DFT results

With r2SCAN+rVV10, we obtain for the band of the Si-H stretch of SiH bonded to three Si (2 modes per cell) at the reacting site before the step Si2H6(g) → SiH3* + SiH3* (at two bonded surface atoms (bare Ge and bare Ge)) on H/Si(110) (H-capped everywhere but the reacting site) (cell area 1.3 nm²) a harmonic wavenumber (intensity-weighted mean) of 2141 cm-1, an anharmonic wavenumber (Morse estimate) of 2061 cm-1 and a harmonic wavenumber with D in place of H of 1539 cm-1.

With rev-vdW-DF2, we obtain for the band of the bend of CH bonded to two C and Ru (mixed with the Si-O stretch of OH bonded to Ru and Si; the 5th highest in wavenumber of 5 such; 7 modes per cell) at the reacting site after the step O-H* + RuCp2 → O-Ru(C5H5)* + CpH on Q³ α-cristobalite SiO₂(101) surface (4.9 SiOH nm⁻²) (cell area 1.6 nm²) (remark: such values missed their lab check in r2SCAN+rVV10; the product may have lower forms) a harmonic wavenumber (intensity-weighted mean) of 824 cm-1.